DFT results

Compound  Space group  Case  Method  Remark  Result
4H(a)-tantalum diselenide  -  La_Ta (site 2 of 3), 1 of 16 replaced  rVV10  doubtful: the cells may differ in a second way, such as a distortion that only some of them made, so their differences needn't come from the stated change  mean density of states in a window of roughly ±0.4 eV centred on E_F 0.634 states/eV per atom
La2Ni4AgP3  P-4m2, #115  neutral La_Ni (site 1 of 3), 30-atom host supercell, chemical potentials taken from the elemental phases  r²SCAN+rVV10  -  energy of formation 2.3 eV
cadmium cyanamide  R-3m, #166  -  SOGGA11  -  theoretical largest energy gap near the Fermi level 2.798 eV; theoretical gap between the highest occupied and lowest unoccupied levels 2.798 eV
Ca6S5  C2/m  -  WC  -  theoretical bandgap energy 0.2 eV
Cs2PoCl2Br4  I4/mmm, #139  Bi_Po, 1 of 4 replaced  DFT-PBEsol  doubtful: the moment doesn't fit the electron count, so bands are partly filled on this k-mesh  theoretical largest energy gap near the Fermi level 2.147 eV; theoretical gap between the highest occupied and lowest unoccupied levels 0.000 eV
HfTi2Fe3IrRh2Ga3  Cm  -  DFT (r2SCAN)  -  volume 14 Å^3/atom
BaAg2SiS3Se  Cm, #8  Br_Se, 1 of 4 replaced  BLYP  -  theoretical largest energy gap near the Fermi level 0.547 eV; theoretical gap between the highest occupied and lowest unoccupied levels 0.000 eV
Hf2ZrVN4  R3m, #160  Sc_Hf (site 2 of 2), 1 of 8 replaced  DFT (r2SCAN)  doubtful: it includes the strain energy of another functional's geometry  ΔE_sub -1.2 eV